DFT results

## hexagonal silicon carbide (space group P6_3mc), interstitial He at the core of the basal 30° Shockley partial dislocation with C core atoms, 4H polytype, Burgers vector 1/3⟨1-100⟩, line along ⟨11-20⟩, glide plane (0001), core structure: glide set, with its core atoms paired along the line, one defect per 12.3 Å of line
DFT (r2SCAN) results
nearest-neighbor distance of He at the dislocation core, charge state 0: 2.12 Å
Loewdin partial charge of the helium atom at the dislocation core, for overall defect charge 0: 0.09 e
core-centre distance of the minimum-energy site, charge 0: 0.1 Å
excess Voronoi cell volume in the defect-free core at its preferred segregation site (charge state 0): 3.5 %